First-principles data

We ran DFT-r2SCAN on TaNbB2 in #31 and found that its total magnetic moment per atom is 0.00 μB per atom.
We ran DFT-r2SCAN on Li2ZnPtTi2O8 in P212121 and found that its average volume per atom is 10.6 Å³ per atom.